Simulation summary

HSE06 (relaxed in HSE06) predicts that amorphous gallium zinc oxide (1:5 Ga:Zn) with one O replaced by F (remark: a learned potential made the glass; not checked against measurements) has a standard deviation over sites of the Fermi level, counted upwards from the conduction band minimum, at which the ion takes two electrons and parts into a neutral O vacancy and a distant ion (charge +1) of 0.20 eV. DD-PBE0 predicts that amorphous gallium zinc oxide (1:2 Ga:Zn) with one O replaced by Cl (remark: a learned potential made the glass; not checked against measurements) has a standard deviation over sites of the Fermi level, counted upwards from the conduction band minimum, at which the ion takes two electrons and parts into a neutral O vacancy and a distant ion (charge +1) of 0.21 eV.